Calculated properties

1. perovskite-structured CdTiO3, stress-free, space group Pna21, pseudocubic axes a ≤ b ≤ c: DFT (LDA) (remark: this method missed its lab check) lattice parameter a 3.746 Å, b lattice parameter 3.746 Å, cell parameter along the c axis 3.776 Å, V_f.u. 52.98 Å^3
2. a free-standing (101) film of 12 cation layers cut from non-polar orthorhombic (Pbcn) ZrO2, indexed on a 5.0 × 5.6 × 5.2 Å cell, bare: r2SCAN+rVV10 (remark: not checked against measurements) bulk energy difference ΔE, parent phase minus monoclinic (P21/c) phase 142.5 meV per cation
3. Ca4Ni4Ge3 (Cmcm), crystal structure from r²SCAN, cell edges a, b, c in order of increasing length: PBEsol + Boltzmann transport with a constant mean free path (remark: not checked against measurements) orbital magnetoresistance with the field perpendicular to the current (three-axis average, field × mean free path = 100 T nm) 4.1 %, orbital magnetoresistance with the field perpendicular to the current (three-axis average, field × mean free path = 1000 T nm) 83 %, orbital LMR at B × MFP = 100 T nm (mean of three axes) 3.0 %, orbital LMR at B × MFP = 1000 T nm (mean of three axes) 36 %
4. single Li atom on freestanding 1H-MoS2 monolayer with an S divacancy formed by removing the top and bottom S atoms of one column: r2SCAN+rVV10 (remark: this method missed its lab check) adsorption energy at the most stable site, relative to the isolated atom (positive = bound) 2.67 eV, energy at the most stable site relative to bulk Li -1.05 eV, ΔE at the most stable site, relative to an adatom on the defect-free sheet -0.77 eV
5. an isolated pair of neutral B and Cd atoms, lowest electronic state found, relative to the separate atoms: scalar-relativistic LDA (remark: not checked against measurements) pair potential V(r) at r = 0.125 Å 10921.5 eV, pair potential V(r) at r = 0.15 Å 7942.0 eV, pair potential V(r) at r = 0.2 Å 4697.1 eV, pair potential V(r) at r = 0.25 Å 2970.6 eV, pair potential V(r) at r = 0.3 Å 1951.4 eV, pair potential V(r) at r = 0.35 Å 1331.6 eV
6. hydroxylated (-111) surface of monoclinic HfO2 with terminal and bridging OH coverages of 2.3 and 2.3 nm⁻², respectively, reaction O-H* + MoO2Cl2 → O-MoO2Cl* + HCl, 1.31 nm² of surface per supercell: ωB97M-V//r2SCAN+rVV10 (remark: r2SCAN+rVV10 missed its lab check on barriers; a lower path may exist) activation barrier from the adsorbed state 0.68 eV, E_TS relative to the separated reactants -1.73 eV
7. the gas-phase reaction GeCl3 → GeCl2 + Cl: a collision-limit estimate on ωB97M(2)//PBE0-D3(BJ) (remark: not checked against measurements) upper bound on log10(k∞/s⁻¹) at 200 °C -4.0, upper bound on log10(k∞/s⁻¹) at 300 °C -0.4, upper bound on log10(k∞/s⁻¹) at 400 °C 2.0
8. clean (0001) surface of ruthenium, reaction [C2H5O]* + Hf(OtBu)4 → OtBu* + [C2H5O]Hf(OtBu)3 (Hf(OtBu)4 = tetrakis(tert-butoxo)hafnium) at a full inhibitor layer of ethanol (bound by EtOH → C2H5O* + ½ H2; 5.7 per nm²), less one molecule per cell,, 1.57 nm² of surface per supercell: r2SCAN+rVV10 (remark: not checked against measurements; the separated products may be too high) reaction energy from the separated reactants to the separated products 0.58 eV